compound  system  method  remark  result
interstitial hydrogen in amorphous indium gallium zinc oxide (In:Ga:Zn = 4:1:1)  averaged over sites  HSE06 (relaxed in HSE06)  a learned potential made the glass; not checked against measurements; the RPA puts such levels lower in energy  transition level below conduction band (+1/-1, counting only the hydride at -1) -1.07 eV
chlorine-on-oxygen substitutional defect in amorphous indium-gallium-zinc oxide (In:Ga:Zn molar ratio of 5:1:6)  on a fourfold-coordinated O site with Zn neighbors at 1.91, 1.93, 1.94 and 1.98 Å in the defect-free host  HSE06 (relaxed in HSE06)  a learned potential made the glass; not checked against measurements; one site in one model  transition level below conduction band (+1/-1) -0.52 eV